DFT results

an O vacancy with added F near the interface of amorphous SiO2 on amorphous InGaZnO4, 3.1 Å into the amorphous InGaZnO4 from interface 2 by HISS (remark: one site in one model; a lower structure may be missing; not checked against measurements) => energy change on passivation, atoms exchanged with F<sub>2</sub> molecules, Fermi level at midgap of amorphous InGaZnO<sub>4</sub> (negative if exothermic) -3.82 eV, DFT reaction energy of HF passivation with 1/2 H<sub>2</sub> by-product, E<sub>F</sub> at mid-gap in amorphous InGaZnO<sub>4</sub> (negative values exothermic) -0.78 eV